{"compound": "Cr2GaGe", "space_group": "Cmmm", "method": "r²SCAN", "density [g/cm³]": 6.24, "energy above competing phases [meV/atom]": 66, "cohesive energy [eV/atom]": 3.43, "states at Fermi level [per eV per atom]": 0.29}
{"compound": "Ag2InI5", "space_group": "C2", "method": "r²SCAN", "net moment [μB/atom]": 0.0}
{"compound": "YBiCo2Se5", "space_group": "P21/m", "method": "r²SCAN+rVV10", "energy of formation [eV/atom]": -0.8}
{"compound": "Ag4TeO5", "space_group": "I-4m2", "method": "r²SCAN", "volume [Å³/atom]": 16}
{"compound": "V2Cr3Si", "space_group": "Cmmm", "method": "r²SCAN", "density [g/cm³]": 6.24, "energy above competing phases [meV/atom]": 106, "cohesive energy [eV/atom]": 4.27, "states at Fermi level [per eV per atom]": 0.60}
{"compound": "ZnNi4O8", "space_group": "R-3m", "method": "spin-polarised G0W0@HSE06", "margin from the conduction edge up to the lowest empty d level by G0W0 from HSE06 [eV]": 0.00}
{"compound": "TcMn2Os", "space_group": "P4/mmm", "system": "(101) surface", "method": "r²SCAN", "work function [eV]": 4.3}
{"compound": "ZrSi2N4", "space_group": "Pbca", "method": "r²SCAN", "net moment [μB/atom]": 0.0}
{"compound": "Bi2Sb2Po2Te", "space_group": "R-3m", "method": "r²SCAN", "density [g/cm³]": 8.08, "energy above competing phases [meV/atom]": 3, "cohesive energy [eV/atom]": 2.46, "states at Fermi level [per eV per atom]": 0.01}
{"compound": "Cs7Sn7SbSe12(21-31) surface", "space_group": "R3", "method": "r²SCAN+rVV10", "remark": "perhaps lowered by a distortion", "surface energy [J/m2]": 0.2}
{"compound": "TiW2O6", "space_group": "P42/mnm", "method": "r²SCAN+U+rVV10", "density [g/cm³]": 8.43, "energy above competing phases [meV/atom]": 14}
{"compound": "SrCuZnF7", "space_group": "P-1", "method": "r²SCAN", "largest atomic moment [μB]": 1.20, "magnetisation [T]": 0.00, "lead of parallel spins over the best other order [meV per magnetic atom]": -5}
{"compound": "Ni3ZnAs2", "space_group": "P6/mmm", "method": "r²SCAN", "shear modulus [GPa]": 46, "Young's modulus [GPa]": 125}
{"compound": "Ge3WN4", "space_group": "P-1", "method": "r²SCAN", "energy of formation [eV/atom]": -0.2}
{"compound": "TiCu3Au2", "space_group": "Cmcm", "method": "r²SCAN", "energy of formation [eV/atom]": -0.2}
{"compound": "Pd3TiS4", "space_group": "Pm-3n", "method": "GGA-PBEsol", "net moment [μB/atom]": 0.0}
{"compound": "FePdSnGeS4", "space_group": "Pc", "method": "r²SCAN+rVV10", "volume [Å³/atom]": 18}
{"compound": "Sr2PtGe", "space_group": "Amm2", "method": "r²SCAN+rVV10", "density [g/cm³]": 6.55, "energy above competing phases [meV/atom]": 36, "cohesive energy [eV/atom]": 4.31, "states at Fermi level [per eV per atom]": 0.52}
{"compound": "Co3B (tricobalt boride)", "space_group": "I-4", "method": "r²SCAN with spin-orbit coupling in second variation", "orbital moment of the most magnetic atom in r2SCAN [μB]": 0.057}
{"compound": "Be26Si3P16", "space_group": "C222", "method": "r²SCAN", "calculated band gap [eV]": 0.5}
{"compound": "KCaGd3Y2O5Cl6", "space_group": "P31m", "method": "HSE", "calculated band gap [eV]": 1.5}
{"compound": "Nb2InSn", "space_group": "C2/m", "method": "r²SCAN", "volume [Å³/atom]": 20}
{"compound": "BeSn2N2", "space_group": "Pmc21", "method": "r²SCAN+rVV10", "calculated band gap [eV]": 0.0}
{"compound": "Hg3AsSe4Br", "space_group": "P63mc", "method": "r²SCAN+rVV10", "bulk modulus [GPa]": 31}
{"compound": "Ga3VO7", "space_group": "R3m", "method": "r²SCAN", "density [g/cm³]": 4.73, "energy above competing phases [meV/atom]": 22, "cohesive energy [eV/atom]": 5.21}
{"compound": "CaPb2IrO6", "space_group": "P21/c", "method": "r²SCAN", "largest atomic moment [μB]": 0.93, "magnetisation [T]": 0.00, "size of the spin polarisation at Fermi level [%]": 0.00, "lead of parallel spins over the best other order [meV per magnetic atom]": -134.1}
{"compound": "CuHfO3", "space_group": "Pc", "method": "r²SCAN", "volume [Å³/atom]": 11}
{"compound": "Mn2FeCo", "space_group": "C2/m", "method": "r²SCAN", "energy of formation [eV/atom]": -0.1}
{"compound": "Sr2Lu2O5", "space_group": "P21/m", "method": "r²SCAN", "energy of formation [eV/atom]": -3.4}
{"compound": "V8Si3O16", "space_group": "P-4m2", "method": "r²SCAN+U", "volume [Å³/atom]": 10}
{"compound": "BeCN2", "space_group": "Cmc21", "method": "AFQMC on cohesion (with the RPA's size correction)", "cohesive energy by AFQMC [eV per atom]": 5.75, "share of the cohesive energy that comes from correlation [%]": 36}
{"compound": "Mg(CF4)3(PF6)2", "space_group": "P1", "method": "r²SCAN+rVV10", "energy of formation [eV/atom]": -2.5}